Computed values

PET-OMat-S (machine-learned potential) run on VCu2 (space group I4/mmm), (101) surface, 9.8 Å film finished: surface energy = 2.04 J/m^2
HSE12+SOC run on MgYPt2 intermetallic (space group #123), (1 1 0)-oriented surface, 9.8-Å-thick slab (remark: doubtful: it includes the strain energy of another functional's geometry) finished: surface energy = 1.12 J/m^2
HSE12 run on CdHg3Se2Te2(11-20) surface (space group #160), 4.5-Å-thick slab (remark: doubtful: it includes the strain energy of another functional's geometry) finished: surface energy = 0.12 J/m^2
HSE03+SOC run on barium magnesium germanide (BaMg2Ge2) (space group #139), (1 0 0)-oriented surface, 9.2-Å-thick slab (remark: doubtful: it includes the strain energy of another functional's geometry) finished: surface energy = 0.85 J/m^2
PBEsol run on B-Ta2O5(0 0 1) surface (space group #15), 10.7-Å-thick slab finished: surface energy = 1.67 J/m^2
LDA run on Ca4Mg intermetallic (space group #87), (1 1 0)-oriented surface, 13.6-Å-thick slab (remark: doubtful: it includes the strain energy of another functional's geometry) finished: surface energy = 0.57 J/m^2
PBEsol run on cesium beryllium fluoride (CsBeF3) (space group #19), (0 0 1)-oriented surface, 12.9-Å-thick slab finished: surface energy = 0.12 J/m^2
HISS run on nickel fluoride (NiF3) (space group #148), (11-20)-oriented surface, 12.0-Å-thick slab (remark: doubtful: it includes the strain energy of another functional's geometry) finished: surface energy = 0.03 J/m^2
r2SCAN+D3(BJ) run on Ba2LaRhO6 (space group Fm-3m), (110) surface, 12.0 Å film (remark: doubtful: it includes the strain energy of another functional's geometry) finished: surface energy = 1.24 J/m^2
LDA run on BiGaO3 (space group Pmc21), (010) surface, 11.8 Å film (remark: doubtful: it includes the strain energy of another functional's geometry) finished: surface energy = 1.20 J/m^2
r²SCAN run on silver copper indium sulfide (Ag2CuInS4) (space group #82), (1 0 0)-oriented surface, 5.6-Å-thick slab finished: surface energy = 0.43 J/m^2
r²SCAN run on TiRhZn intermetallic (space group #164), (11-20)-oriented surface, 8.7-Å-thick slab finished: surface energy = 1.76 J/m^2